First-principles data

Calculations on Mg2CaSb2 (space group #164) (biaxial ε_∥ = -1.5%, (0001) plane) with WC yield a calculated direct band gap of 1.718 eV.